First-principles data

Task: estimate the r²SCAN+rVV10 result for an m-HfO₂ (100) slab in vacuum (P21/c, 6 cation layers) (27 Å² surface cell, 3 H₂O added to each of the top and bottom faces) (remark: the same calculation in HSE06 missed its lab check; some molecules are loosely bound and turn easily; sensitive to the arrangement of H; the k-mesh can miss a band edge).
Answer: bulk-referenced IP of the surface with the higher vacuum energy 7.74 eV and ionization energy from the bulk VBM at the surface with the lower vacuum level 6.50 eV